With B2GP-PLYP-D3(BJ)//ωB97X-D3(BJ), we obtain for the gas-phase dissociative electron attachment e⁻ + S(OH)(OtBu) → S(OH) + OtBu⁻ (remark: not checked against measurements) a thermochemical threshold energy at 0 K of 0.96 eV.